| Compound | Symmetry | Case | Theory | Surface formation energy [J m-2] |
|---|---|---|---|---|
| Cu3NiCo3 | Imm2, No. 44 | (010) face, film thickness 3.5 Å | PBEsol | 2.4 |